r²SCAN+rVV10 run on polar o-phase (Pca21) Hf0.5Zr0.5O2 (001) film with 6 layers of metal ions and vacuum on both sides, c-axis polar, Hf and Zr planes alternating, (1×2) cell, 2 OH⁻ adsorbed at the positive polar face and 2 H⁺ at the negative polar face, 2 Nd substituted for Hf and 1 O vacancy in each 53 Å² cell, dopants in the first cation layer of the negative polar face (remark: not checked against measurements) finished: Nd solution energy with hexagonal Nd2O3 as source and monoclinic HfO2 as sink = -0.590 eV per Nd